Pm-3m BaZrO3(110) on R3m CsGeI3(11-20) by r2SCAN+rVV10 => separation work 0.375 J/m^2, shortest film–substrate distance 3.07 angstrom, interface dipole Δ -0.0431 eV
orthorhombic perovskite BaTiO$_3$(010)/zinc-blende AgI(110) heterointerface by r2SCAN+rVV10 with HSE06 band edges => valence band offset E$_v$(BaTiO$_3$) − E$_v$(AgI) -2.08 eV, conduction band offset E$_c$(BaTiO$_3$) − E$_c$(AgI) -0.840 eV